Computed values

According to B3LYP-D4/C-PCM with no outer waters, the dication [In(CN)(H$_{2}$O)$_{6}$]²⁺ in water (pentagonal bipyramidal, singlet, ligand bound by 1 C; ligand, in any protonation state: cyanide) has a distance between indium and the coordinating carbon of the ligand of 2.174 Å, a shortest In–OH2 bond length of 2.200 Å and a longest In–O(aqua) distance of 2.364 Å.